When a mercury-for-zinc substitution in AgZn2InS4 [I-42m, #121] (on 1 of 10 sublattice sites) is calculated with DFT-HSE06, the computed maximum bandgap in the neighbourhood of the Fermi energy is 2.032 eV and the computed gap between the highest occupied and lowest unoccupied levels is 2.032 eV. Experiment gives undoped Ag0.5In0.5ZnS2 (alloy) an optical gap of 1.95 eV (solid solution of ZnS and AgInS2).